Simulation summary

Crystal & System & Method & Remark & Result \\
\hline
near-interface Si dangling bond backed by three O, SiO2 on Si(001) & 3.1 Å into the amorphous SiO2 from interface 1, total charge 0, reaction: Si-H → bare Si + H on a nearby anion & r2SCAN + transition-state theory with a kT/h prefactor & one path at one site in one model; the same calculation in HSE06 missed its lab check & log10 of the zero-point-corrected forward rate per second (at 125 °C) -31.2; log10 of the zero-point-corrected forward rate per second (at 400 °C) -12.9; log10 of the zero-point-corrected reverse rate per second (at 125 °C) 2.7; log10 of the zero-point-corrected reverse rate per second (at 400 °C) 7.1 \\
O vacancy near the interface of monoclinic HfO2(001) on amorphous SiO2 & 0.6 Å into the amorphous SiO2 from interface 1, total charge +2, reaction: H in the O vacancy + H on a nearby anion → the vacancy + H2 & HSE06 + transition-state theory with a kT/h prefactor & one path at one site in one model; not checked against measurements & log10 of the zero-point-corrected forward rate per second (at 125 °C) 6.1; log10 of the zero-point-corrected forward rate per second (at 400 °C) 9.1; log10 of the zero-point-corrected reverse rate per second (at 125 °C) -4.7; log10 of the zero-point-corrected reverse rate per second (at 400 °C) 2.7 \\
O dangling bond (backed by three Hf) near the interface of amorphous HfO2 on monolayer MoS2 & 1.8 Å into the amorphous HfO2 from interface 1, total charge 0, reaction: O-H → bare O + H on a nearby anion & RPBE + transition-state theory with a kT/h prefactor & one path at one site in one model; not checked against measurements & log10 of the zero-point-corrected forward rate per second (at 125 °C) 4.9; log10 of the zero-point-corrected forward rate per second (at 400 °C) 8.4; log10 of the zero-point-corrected reverse rate per second (at 125 °C) -0.2; log10 of the zero-point-corrected reverse rate per second (at 400 °C) 5.4 \\
a Ge dangling bond (backed by two Si and one Ge) near the interface of SiO2 on relaxed Si0.75Ge0.25(001) & 0.9 Å into the Si0.75Ge0.25 from interface 1, total charge 0, reaction: Ge• + H2O → Ge-OH + H & r2SCAN+rVV10 + transition-state theory with a kT/h prefactor & one path at one site in one model; the released atom ends up bonded, not free; not checked against measurements & log10 of the zero-point-corrected forward rate per second (at 125 °C) 5.5; log10 of the zero-point-corrected forward rate per second (at 400 °C) 8.7; log10 of the zero-point-corrected reverse rate per second (at 125 °C) 5.2; log10 of the zero-point-corrected reverse rate per second (at 400 °C) 8.6 \\
an O vacancy near the interface of HfO2 on Ga-terminated GaAs(001) & 0.1 Å into the GaAs from interface 1, the upper cation-terminated (001) face of GaAs against HfO2, total charge 0, reaction: the O vacancy + H2 → 2 H on its cations & r2SCAN+rVV10 + transition-state theory with a kT/h prefactor & one path at one site in one model; not checked against measurements & log10 of the zero-point-corrected forward rate per second (at 125 °C) -4.8; log10 of the zero-point-corrected forward rate per second (at 400 °C) 2.7 \\
ordinary bond between two Si atoms near the boundary between SiO2 and Si0.5Ge0.5(001) epitaxially strained to Si & 1.6 Å into the Si0.5Ge0.5 from interface 1, total charge 0, reaction: Si-Si + HCl → Si-Cl + H-Si & r2SCAN+rVV10 + transition-state theory with a kT/h prefactor & one path at one site in one model; more than one step, with one saddle converged; not checked against measurements & log10 of the zero-point-corrected forward rate per second (at 125 °C) -2.7; log10 of the zero-point-corrected forward rate per second (at 400 °C) 3.9; log10 of the zero-point-corrected reverse rate per second (at 125 °C) 3.8; log10 of the zero-point-corrected reverse rate per second (at 400 °C) 7.7 \\
a regular Si-O bond near the interface of HfSiO4 on Si(001) & 0.1 Å into the Si from interface 1, the upper (001) face of Si against HfSiO4, total charge 0, reaction: Si-O + H2 → Si-H + H-O & HSE06 + transition-state theory with a kT/h prefactor & one path at one site in one model; not checked against measurements & log10 of the zero-point-corrected forward rate per second (at 125 °C) -13.7; log10 of the zero-point-corrected forward rate per second (at 400 °C) -2.6; log10 of the zero-point-corrected reverse rate per second (at 125 °C) 0.6; log10 of the zero-point-corrected reverse rate per second (at 400 °C) 5.8 \\
Si dangling bond back-bonded to three C atoms near the Al2O3/4H-SiC(0001) interface & 0.8 Å into the 4H-SiC from interface 1, the Si face, (0001), of 4H-SiC against Al2O3, total charge 0, reaction: Si-H → H in one of that atom's back bonds & HSE06 + transition-state theory with a kT/h prefactor & one path at one site in one model; this method missed its lab check & log10 of the zero-point-corrected forward rate per second (at 125 °C) -29.0; log10 of the zero-point-corrected forward rate per second (at 400 °C) -11.6 \\
•Si≡Si3 defect near the Al2O3/Si(001) interface & 0.9 Å into the Si from interface 1, the upper (001) face of Si against Al2O3, total charge 0, reaction: Si-H → bare Si + H on a nearby anion & HISS + transition-state theory with a kT/h prefactor & one path at one site in one model; the same calculation in HSE06 missed its lab check & log10 of the zero-point-corrected forward rate per second (at 125 °C) 3.2; log10 of the zero-point-corrected forward rate per second (at 400 °C) 7.4 \\
Si dangling bond back-bonded to three C atoms near the SiO2/4H-SiC(11-20) interface & 0.8 Å into the 4H-SiC from interface 1, total charge 0, reaction: Si-H + H2O → Si-OH + H2 & HSE06 + transition-state theory with a kT/h prefactor & one path at one site in one model; more than one step, with one saddle converged; the reactants have a lower arrangement; not checked against measurements & log10 of the zero-point-corrected forward rate per second (at 125 °C) -5.2; log10 of the zero-point-corrected forward rate per second (at 400 °C) 2.5 \\
O vacancy near the SiO2/polar-GaN interfaces & 1.1 Å into the amorphous SiO2 from interface 2, the N face, (000-1), of GaN against SiO2, total charge +1, reaction: Si-H-Si → Si-Si + H on a nearby anion & r2SCAN + transition-state theory with a kT/h prefactor & one path at one site in one model; not checked against measurements & log10 of the zero-point-corrected forward rate per second (at 125 °C) -10.5; log10 of the zero-point-corrected forward rate per second (at 400 °C) -0.7; log10 of the zero-point-corrected reverse rate per second (at 125 °C) -11.4; log10 of the zero-point-corrected reverse rate per second (at 400 °C) -1.2 \\
a Ge dangling bond (backed by three Ge) near the interface of GeO2 on Ge(001) & 0.9 Å into the Ge from interface 1, total charge 0, reaction: Ge-H + HCl → Ge-Cl + H2 & r2SCAN + transition-state theory with a kT/h prefactor & one path at one site in one model; not checked against measurements & log10 of the zero-point-corrected forward rate per second (at 125 °C) -7.3; log10 of the zero-point-corrected forward rate per second (at 400 °C) 1.2; log10 of the zero-point-corrected reverse rate per second (at 125 °C) 0.3; log10 of the zero-point-corrected reverse rate per second (at 400 °C) 5.7 \\
unbroken Si-O bond near the HfO2-on-Si(001) interface & 0.4 Å into the Si from interface 1, the upper (001) face of Si against HfO2, total charge 0, reaction: Si-O + H2O → Si-OH + H-O & RPBE + transition-state theory with a kT/h prefactor & one path at one site in one model; the bonds that change differ from those named; not checked against measurements & log10 of the zero-point-corrected forward rate per second (at 125 °C) -3.7; log10 of the zero-point-corrected forward rate per second (at 400 °C) 3.3; log10 of the zero-point-corrected reverse rate per second (at 125 °C) 3.1; log10 of the zero-point-corrected reverse rate per second (at 400 °C) 7.4 \\
regular gallium–oxygen bond near the interface of amorphous SiO2 on β-Ga2O3(-201) & 0.0 Å into the β-Ga2O3 from interface 1, total charge 0, reaction: Ga-O + HF → Ga-F + H-O & r2SCAN+rVV10 + transition-state theory with a kT/h prefactor & one path at one site in one model; a route with other bond changes is lower; may include a change elsewhere in the stack; not checked against measurements & log10 of the zero-point-corrected forward rate per second (at 125 °C) 0.2; log10 of the zero-point-corrected forward rate per second (at 400 °C) 5.6; log10 of the zero-point-corrected reverse rate per second (at 125 °C) 1.8; log10 of the zero-point-corrected reverse rate per second (at 400 °C) 6.6 \\
V_O near the interface of HfO2/SiO2 on Si0.5Ge0.5(001) pseudomorphically strained to Si & 0.7 Å into the amorphous SiO2 from interface 1, the upper (001) face of Si0.5Ge0.5 against SiO2, total charge 0, reaction: Si-Si + H2O → Si-OH + H-Si & RPBE + transition-state theory with a kT/h prefactor & one path at one site in one model; not checked against measurements & log10 of the zero-point-corrected forward rate per second (at 125 °C) 5.7; log10 of the zero-point-corrected forward rate per second (at 400 °C) 8.9; log10 of the zero-point-corrected reverse rate per second (at 125 °C) -10.0; log10 of the zero-point-corrected reverse rate per second (at 400 °C) -0.4 \\
an N dangling bond (backed by three Ga) near the interface of Al2SiO5 on GaN(0001) & 1.0 Å into the GaN from interface 2, the N face, (000-1), of GaN against Al2SiO5, total charge 0, reaction: N-H + H′2 → N-H′ + HH′ & HISS + transition-state theory with a kT/h prefactor & one path at one site in one model; not checked against measurements & log10 of the zero-point-corrected forward rate per second (at 125 °C) -16.6; log10 of the zero-point-corrected forward rate per second (at 400 °C) -4.3; log10 of the zero-point-corrected reverse rate per second (at 125 °C) -16.6; log10 of the zero-point-corrected reverse rate per second (at 400 °C) -4.3 \\